Calculated properties

Crystal & Space group & Case & Theory & Remark & Result \\
\hline
gas-phase dissociation W(CO)5(SMe2)⁺ → W(CO)4(SMe2) + CO⁺ & - & - & ωB97M-V//ωB97X-D3(BJ) & not checked against measurements; far from the other functionals & 0 K dissociation energy 8.78 eV \\
NiAl & Pm-3m & randomly placed Ta atoms on Al sites, 2.8 per 100 lattice sites, or 6% of the Al sites, begun with parallel moments & LDA on PBEsol geometries & - & mean absolute local magnetic moment 0.00 μ_B; maximum absolute atomic magnetic moment 0.00 μ_B \\
NH₂/NH-terminated β-Si₃N₄(0001) (6.0 NH₂ nm⁻², 6.0 NH nm⁻²) & - & band of the bend of CH bonded to two C and Ru (mixed with the wag of CH2 bonded to two C; the 3rd highest in wavenumber of 7 such; 2 modes per cell) at the reacting site after the step Ru(chd)(CO)3 → Ru(chd)(CO)2* + CO (chd = 1,3-cyclohexadiene), simulation cell of 1.5 nm² & rev-vdW-DF2 & not checked against measurements; the product may have lower forms & IR intensity per cell with the field normal to the surface 0.0 km/mol \\
interstitial oxygen in amorphous gallium zinc oxide (Ga:Zn = 1:1) & - & site hosting a peroxide anion at net defect charge 0, cation–O distances 1.93 Å (Ga) and 2.02 Å (Zn) for one atom, 1.96 and 1.96 Å (both Zn) for the other, electron chemical potential at the CBM, ½O₂ reference state & DD-PBE0 & a learned potential made the glass; not checked against measurements, and a related check on crystals missed; a single hole may be bound too weakly; one site in one model; may include the glass's own relaxation & energy required to form the defect in charge state -1 -0.36 eV \\
amorphous Hf2Si2O5N2 & - & reaction Si-O + NH3 → Si-NH2 + H-O of one molecule with one Si-O bond, at one 1.59 Å bond picked for a low transition state, with the attacked Si bonded to 3 O and 1 N, and the leaving O to 1 Si and 1 Hf at an angle of 132° to the bond & transition-state theory on r2SCAN+rVV10 & not checked against measurements; a learned potential made the glass; other bonds change too; may be several orders of magnitude too high; the search is unsure in glasses with a metal; the highest of 3 saddles; includes the molecule's move from another atom, where it may react more easily; rough, as the saddle's unstable mode wasn't resolved; no tunnelling or back reaction & log₁₀ k (k in s⁻¹, from the reactant complex, 25 °C) -19.3 \\
Ge(111), with one H on each top Ge atom & - & etch step (*Ge)3Ge(NH2) + H2O(g) → (*Ge)2Ge(NH2)(OH) + *GeH (H2O breaking the Ge-Ge back bond), 1.25 nm² cell & r2SCAN+rVV10 & its k-points omit Γ, so the gap may be too wide & vacuum-referenced highest occupied eigenvalue of the slab prior to the step -4.58 eV; lowest unoccupied level of the slab relative to the vacuum level before reaction -3.10 eV \\
fluorinated monoclinic HfO2(-111), with 18.3 F per nm² & - & surface F atom (bonded to 3 Hf; 3.6 Å below the adsorbate-free surface's top heavy atom; one of 2 alike) beside intact adsorbed NMe3, coverage 0.76 per nm² & r2SCAN+rVV10 & the surface is metastable, as it has a lower form; a bond of the surface opens & smallest bond length d(F–Hf) 2.13 Å; d_max(F–Hf) 2.49 Å \\
bare bixbyite In2O3(111) & - & surface In atom (bonded to 4 O, and to F of the adsorbate; 1.0 Å below the adsorbate-free surface's top heavy atom) beside reacted F2 (split into 2 × F (on In)), coverage 0.56 per nm² & PBEsol ΔSCF on r2SCAN+rVV10 geometries & its lab check passed, but had no case like this; its calibration, in a metal, may not carry over; other products may be lower & In 3d5/2 BE (vs. E_vac of the adsorbate-free surface, one-point calibration to experiment) 450.08 eV \\
Mo₃Si & Pm3̄n, #223 & Bi_Mo center, element-rich limits at μi = μi(pure element) or where a vacancy formation energy reaches zero, other compounds neglected & optB86b-vdW on r2SCAN geometries & not checked against measurements & Bi impurity formation energy in the Mo-rich limit, referenced to bulk Bi 4.96 eV; Bi impurity formation energy in the Si-rich limit, referenced to bulk Bi 4.55 eV \\
HBr* scission into Br* + H* over mixed Mo/Si-terminated MoSi₂(110) in its tetragonal structure & - & - & optB88-vdW//rev-vdW-DF2 & the same calculation in rev-vdW-DF2 missed its lab check; the saddle is mainly another motion than the bond's breaking & Ea from the adsorbed reactant 0.07 eV; TS energy vs. gas-phase reactant -0.54 eV \\
TS1 of Si-N scission by HF(aq) (silicon nitride modeled as the cluster Si(NH₂)₂(OH)-NHSiH₃) & - & no further explicit waters, etchant at 1 mol/L, associative path; at this point: Si-F forms & B3LYP-D4/C-PCM & - & Si(central)–N(leaving) bond length 1.719 Å; magnitude of the imaginary vibrational frequency 182 cm^-1; internuclear distance of the nascent Si–F bond 2.394 Å; bond angle between the attacking and departing groups 173 degrees \\
diamond (C) & - & Bᵢ center, total magnetic moment 0 μB for q = -1 and 1 μB for q = -2, metastable configuration at q = -1 & HSE06 hybrid DFT & the same atoms are lower as another defect; such barriers missed their lab check, and real ones can be far lower & Eb,n (classical, CC diagram, q = -1 before capture) 0.00 eV; Marcus barrier for electron capture in charge state -1 0.00 eV \\
adsorbate-free Rh(111) & - & surface Rh atom (bonded to H and 9 Rh, and to N of the adsorbate; 0.2 Å above the adsorbate-free surface's top heavy atom) beside the adsorbed product of the step NH3 → NH2* + H* (NH3 dissociates at a bond to H), coverage 1.01 × 10¹⁴ cm⁻² & r2SCAN+rVV10 & the product may have lower forms & Rh-H bond distance 1.83 Å; shortest Rh–Rh bond length 2.63 Å; longest Rh-Rh bond distance 2.79 Å; Rh(surface)-N(adsorbate) bond distance 2.06 Å \\
a-GaZnO (Ga:Zn = 1:2) & - & O atom (bonded to 1 Ga and 2 Zn; 2.88 Å from the defect) at an O vacancy with one H 2.1 Å away (charge +1; as H on metal; the missing O was bonded to 3 Ga; the metals nearest to the vacant site are Ga at 1.9 Å, Ga at 2.2 Å, Ga at 2.4 Å, Zn at 2.6 Å and Zn at 2.7 Å) & HSE06 on r2SCAN geometries & such values missed their lab check; a learned potential made the glass & ¹⁷O quadrupole coupling constant (C_Q) 4.87 MHz \\
the reaction CH2CHC* → CHCHC* + H* on Al/Cu-terminated η2-CuAl(001) (axes b < c < a) & - & - & rev-vdW-DF2 & this method missed its lab check & Ea from the adsorbed reactant 1.43 eV \\
SiH₃Cl* → SiH₂Cl* + H* on the Ni-terminated (100) surface of δ-Ni₂Si (b < a < c setting) with 2.9 PF₃/nm² preadsorbed & - & A = 1.05 nm² & r2SCAN+rVV10//rev-vdW-DF2 & the same calculation in rev-vdW-DF2 missed its lab check on clean surfaces' barriers; an adsorbed state may be short-lived; it may split as it lands & Ea from the adsorbed reactant 0.00 eV \\
Ge-substituted In₂O₃ (Ia-3, 1.56% of In atoms replaced, dopant density 4.8×10²⁰ cm⁻³) & - & uncharged dopants in a regular array, each next to 6 oxygen atoms, r2SCAN lattice as before doping, point symmetry -3 at the dopant, SOC ignored & LAK on r2SCAN geometries & not checked against measurements; another form is close in energy, and other methods may prefer it & Fermi energy EF above the conduction-band minimum (CBM) 0.814 eV \\
CuAu-type InGaAs₂ & - & Si_In-V_In associate, ordered alloy, ground-state structure in each charge state & HSE06 hybrid DFT & not checked against measurements & charge-state -1 relaxation volume, Fermi level pinned to the valence band edge -42.1 Å3; Ω_rel for q = -1 with EF at the conduction-band minimum -58.8 Å3; sensitivity of the defect formation energy to biaxial tensile strain in the (001) plane, charge state -1, electron chemical potential at the VBM 243 meV/%; minimum strain derivative of the defect formation energy over orientations, uniaxial tension along [100] of the tetragonal cell, charge state -1, Fermi level at the VBM 69 meV/%; upper limit over orientations of the formation energy vs. tensile strain slope, [100] uniaxial stress in the tetragonal setting, charge -1, Fermi energy at the valence band edge 168 meV/% \\
reaction Co(iPr-amd)2(g) + 24 H2O(g) → Co(s) + 12 CO2(g) + 4 HCN(g) + 39 H2(g) & - & iPr-amd: N,N'-diisopropylacetamidinate & ωB97M-V with measured sublimation enthalpies & this method missed its lab check & ΔrH(298 K) 19.26 eV \\
α-quartz GeO₂ & P3₁21, #152 & Al_Ge-F_O associate, charge +1, spin 1/2, about C1 symmetry, nucleus: Ge with 4 O at 1.73 to 1.75 Å, 4.03 Å from the atom with the most spin & HSE06 hybrid DFT & HSE06, which gave the structure, may spread the hole too far & germanium-73 quadrupole coupling constant (QCC) 10.6 MHz; EFG asymmetry (Vxx − Vyy)/Vzz 0.30; spin density integrated over the atom's Voronoi cell -0.001 electrons; net s-electron spin within the atom's projector augmented-wave sphere -0.001 electrons; spin-up minus spin-down p occupation in the atom's PAW sphere -0.001 electrons; d-orbital spin population in the atom's PAW sphere 0.001 electrons \\
isolated slab with 12 metal-atom layers built from bulk antipolar Pbca Hf₀.₅Zr₀.₅O₂ in the (201) orientation & - & orientation given in the axes of a 10.0 × 5.2 × 5.1 Å cell, Hf planes alternating with Zr planes, both faces clean & PBEsol on r2SCAN+rVV10 geometries & not checked against measurements & E_surf (mean of both faces) 1.52 J/m^2; relative energy with the bulk monoclinic (P21/c) phase set to zero 335.8 meV per cation; parent bulk phase energy with the monoclinic (P21/c) bulk set to zero 40.9 meV per cation; abs. face-to-face vacuum-level offset 0.00 eV \\
single Bi adatom on uncoated TiC(100) & - & - & r2SCAN+rVV10 & this method missed its lab check on barriers & adatom migration barrier for hopping in the most favourable direction 0.217 eV \\
2H-AlN & - & Be_Al-Hᵢ associate, μ_tot(q = -1) = 1 μB, μ_tot(q = -2) = 0 μB & HSE06 hybrid DFT & one charge is never the lowest (negative U); the pair isn't bound at some charges; such barriers missed their lab check, and real ones can be far lower & Eb,n (classical, CC diagram, q = -1 before capture) 0.16 eV; Marcus barrier for electron capture in charge state -1 0.27 eV; classical barrier for hole capture at charge state -2 (configuration-coordinate diagram) 1.21 eV; hole capture barrier from Marcus theory (initial charge state -2) 0.40 eV \\
substrate-free HfO₂ film 6 cation layers thick, cut parallel to the (101) plane of the tetragonal P42/nmc crystal & - & indexed on a 3.6 × 3.6 × 5.2 Å cell, with 2 H2O taken up on each face, doped with 1 Ti for Hf per 45 Å² cell, dopants in the second cation layer at the face with the lower vacuum level before doping & r2SCAN on r2SCAN+rVV10 geometries & the same calculation in r2SCAN+rVV10 missed its lab check; the doped film is only metastable & energy of Ti segregation from the film's central layers (negative if exothermic) -0.176 eV per Ti \\